Task: estimate the PET-OMAD-S (machine-learned potential) result for a (010)-oriented surface of orthorhombic TiWSi4 (Amm2) (10.0 Å film).
Answer: surface formation energy 2.04 J m⁻²